Computed values

compound & symmetry & system & method & remark & isotropic ²⁷Al hyperfine coupling a [MHz] & axial ²⁷Al hyperfine coupling b (A∥ = a + 2b) [MHz] \\
\hline
α-Al2O3 & R-3c & interstitial Ru, charge +3, spin 1/2, about C1 symmetry, nucleus: Al with 6 O at 1.85 to 1.99 Å, 3.37 Å from the atom with the most spin, the lower in isotropic coupling's size of 2 such & r2SCAN on HSE06 geometries & the isotropic part lacks core polarization & 8.15 & 1.25 \\
wurtzite AlN & P63mc & Cr on Al's site, charge 0, spin 3/2, about Cs symmetry, nucleus: Al with 4 N at 1.88 to 1.89 Å, 3.05 Å from the atom with the most spin & DD-PBE0 on HSE06 geometries & the isotropic part lacks core polarization & 5.18 & 0.81 \\
GaN & - & Mn atom occupying a Ga lattice site complexed with an Al atom occupying a Ga lattice site, charge -1, spin 5/2, about C1 symmetry, nucleus: Al with 4 N at 1.85 to 1.91 Å, part of the defect, 3.18 Å from the atom with the most spin & DD-PBE0 on HSE06 geometries & the isotropic part lacks core polarization & 2.61 & 0.56 \\